{"formula": "CaIrGaAl", "sg": "R3m", "case": "(11-20) surface plane, d_slab = 4.3 Å", "xc": "BEEF-vdW", "density of states within about 0.2 eV of the Fermi energy [states/eV per atom]": 0.563}
{"formula": "Ti6Ga2As", "sg": "P-62m", "case": "(10-10) surface plane, d_slab = 6.0 Å", "xc": "r2SCAN", "density of states within about 0.2 eV of the Fermi energy [states/eV per atom]": 1.553}